tetragonal europium rhodium silicide (EuRhSi) in P4/nmm by DFT (PBEsol) (remark: without LO-TO splitting) => ω<sub>max</sub>(Γ) 344 1/cm
MgLaCu2 in Fm-3m, +2.4% biaxial strain in the (111) plane by DFT (r2SCAN) (remark: without LO-TO splitting) => ω<sub>max</sub>(Γ) 238 1/cm
trigonal RaP<sub>2</sub>O<sub>6</sub> in P-31m, on the lattice of RaAs2O6 by DFT (r2SCAN) (remark: without LO-TO splitting) => ω<sub>max</sub>(Γ) 814 1/cm
tetragonal lanthanum gallium aluminum arsenide (La<sub>2</sub>Ga<sub>2</sub>AlAs<sub>5</sub>) in I-4m2 by DFT (r2SCAN) (remark: without LO-TO splitting) => ω<sub>max</sub>(Γ) 333 1/cm
W2CSi in Pmn21 by DFT (PBEsol) (remark: without LO-TO splitting) => ω<sub>max</sub>(Γ) 745 1/cm
tetragonal titanium tungsten carbide (Ti<sub>4</sub>WC<sub>4</sub>) in I4/m by PET-OMat-S (machine-learned potential) (remark: without LO-TO splitting) => ω<sub>max</sub>(Γ) 694 1/cm
trigonal MgCd<sub>3</sub>S<sub>3</sub>Se in P3m1, at 1 GPa by DFT (r2SCAN) (remark: without LO-TO splitting) => ω<sub>max</sub>(Γ) 328 1/cm
rhombohedral InGa<sub>5</sub>B<sub>2</sub>Sb<sub>8</sub> in R3m, -1% uniaxial strain along [11-20] by DFT (PBEsol) (remark: without LO-TO splitting) => ω<sub>max</sub>(Γ) 545 1/cm